First-principles data

TiP2O6F2 (space group P-3m1) by rVV10 (remark: doubtful) => orientationally averaged effective hole mass (harmonic average) 1.970 m₀
PbC4O4 (space group I41/amd), neutral O self-interstitial, periodic cell with 36 atoms by rev-vdW-DF2 => net spin magnetization integrated over the cell 1.999 μ_B, maximum atom-resolved spin moment 1.288 μ_B
Sc2SiTe (space group R-3m), (10-10)-oriented surface, 6.8-Å-thick slab by DFT (LDA) => work function φ 3.5 eV
NiAs-type TiSe (space group P63/mmc), S substituting for Se, 1 in 18 by DFT (r2SCAN) => substitution energy -0.7 eV
TaPdZn2 (space group P4/mmm), (110)-oriented surface, 4.1-Å-thick slab by r2SCAN+SOC (remark: doubtful: the k-mesh, or the interpolation on it, may be too coarse) => work function φ 4.3 eV
WSSe (space group Pm) by TASK => electron band mass 0.53 m₀
ScPt5P (space group P4/mmm), neutral Pt vacancy defect (12-fold site), periodic cell with 28 atoms by DFT (PBEsol) => average DOS within approximately ±0.4 eV of the Fermi level 0.246 states/eV per atom
β′-Mg9Si5, Ir on the Si site (site 1 of 3), 1 out of 10 by DFT (r2SCAN) => unit-cell parameter a 7.187 angstrom, c-axis length 12.08 angstrom, average distance from the impurity site to the 9 nearest atoms 2.692 angstrom, ΔV_atom/V_atom -0.424 %
Sr2IrCoSi2 (space group P-4m2), neutral Ar interstitial, 24-atom cell, from the pure elements by DFT (PBEsol) => formation energy 2.0 eV
Mg2ZnO3 (space group P2/m) by hybrid DFT (HSE06) => mean atomic volume 9 A^3/atom
Ga6Al2P4Sb3As (space group Cm) by DFT (r2SCAN) => enthalpy of formation -0.4 eV atom⁻¹
MnNi5 (space group Cmmm), (100)-oriented surface, 7.0-Å-thick slab by hybrid DFT (HSE06) => average DOS within approximately ±0.2 eV of the Fermi level 0.200 states/eV per atom, maximum atom-resolved spin moment 4.283 μ_B
CuI, neutral I vacancy defect in a sheet, periodic cell with 36 atoms by HISS => conduction band minimum below the vacuum level 5.2 eV
CoNi (space group P-3m1), (10-11) surface, 4.1 Å film by DFT (r2SCAN) => surface energy per unit area 2.8 J/m^2
Co3AgCu2 (space group P3m1), (11-20)-oriented surface, 6.4-Å-thick slab by hybrid DFT (HSE06) (remark: doubtful: the run may have ended in a false, metastable or unconverged electronic or spin state) => maximum atom-resolved spin moment 2.237 μ_B
SrScAs (space group P4/nmm), (100)-oriented surface, 6.4-Å-thick slab by hybrid DFT (HSE06) (remark: doubtful) => calculated bandgap 0.3 eV
Sc3PdNi2 (space group P4/mmm) by DFT (r2SCAN) => average DOS within approximately ±0.2 eV of the Fermi level 0.582 states/eV per atom
Zr4GeP2 (space group P21/m), neutral P vacancy defect, periodic cell with 28 atoms by DFT (r2SCAN) => average DOS within approximately ±0.4 eV of the Fermi level 0.519 states/eV per atom
Ni3Au2In2 (space group R-3m) by DFT (PBEsol) => compression modulus 142 GPa
Cd5ZnSe5Te (space group P1), Cl on the Se site (site 2 of 5), 1 out of 10 by DFT (r2SCAN) => unit-cell parameter a 4.366 angstrom, cell length b 7.113 angstrom, c-axis length 11.54 angstrom, average distance from the impurity site to the 4 nearest atoms 2.759 angstrom, ΔV_atom/V_atom 1.703 %
W4GeSi7 (space group P4mm), As substituting for Si (site 4 of 5), 1 in 28 by SOGGA => average DOS within approximately ±0.4 eV of the Fermi level 0.159 states/eV per atom
Sc2RuIr (space group Fm-3m), (110)-oriented surface, 4.5-Å-thick slab by r2SCAN+SOC => work function φ 4.2 eV
Ta2NbAl2, (100) film, about 14 Å thick (on the ordered crystal's own axes), with In for the outermost Al by rMS-RPBEl => work function φ 4.2 eV
SrAu2AgGe, (010) film, about 9 Å thick ({100} on the underlying tetragonal axes), with Si for the outermost Ge by DFT (r2SCAN) => work function φ 3.6 eV